crystal  space group  case  functional  remark  net magnetic moment μ [μB/atom]  experiment
CoNiTi2O6  R3  +6.75% shear, axes [1-100] and [11-20]  PBE  -  0.50  -
MnFeNi6  Fm-3m  -2.25% (001) biaxial strain, out-of-plane dimension fixed  PBE  -  1.21  -
VSSe  -  ultrathin sheet, in the MoSSe lattice  PBE  -  0.33  -
SrGdCuO4  I4mm  -  LDA  -  1.00  -
Fe2MnAlO6  P4/mmm  under 8 GPa  PBE  -  1.16  -
Mn6GaSn  P-6m2  -  LDA  -  0.89  -
PbNiBO4  Ccc2  -  PBE+U  -  0.30  -
Sc2VS4Cl2  I4/mmm  -  PBE  -  0.11  -
BaCr2Sb2S  P4/mmm  -  PBE  -  1.17  -
Fe3Al3S4O4  R3m  -  PBEsol  -  0.73  -
Mo3ReS4Se4  P3m1  -0.75% biaxial strain in the (0001) plane  r2SCAN+rVV10  -  0.07  -
LiDy4MnCd2  R-3m  -  PBEsol  -  2.75  -
PbRu2SnO6  P4/mmm  -  PBEsol+U  -  0.29  -
LaLuNi2O6  Imm2  spins antiparallel between neighbouring (110) planes  PBEsol  doubtful  0.00  -
V3Mn3Sn2  Pm  at 7.5 GPa  AM05  -  0.39  -
FePtNi  I4mm  in the FeCoNi lattice  PBE  -  1.25  -
Fe2Ni  P-3m1  -  r2SCAN  -  2.11  -
GdFe4As12  Im-3  -  PBE+U  -  0.36  -
hexagonal FeGe  P6/mmm  ferromagnetic configuration  revTPSS  -  0.72  FeGe (B20, P213): saturation moment per atom = 0.5 μB (bulk, field-saturated helimagnet)
EuSrO2  P2/m  +1.2% uniaxial strain along [001]  HSEsol  -  1.75  -
NbMoV2Se8  Pmmm  -  PBE  doubtful  0.16  -
Sr2Cr4O9F2  C2/m  -  r2SCAN  -  0.47  -
MnSb2F12  P-1  -  LDA  -  0.33  -
SrFeNO2  P4/mmm  biaxial ε∥ = -1%, (001) plane  PBE  -  0.43  -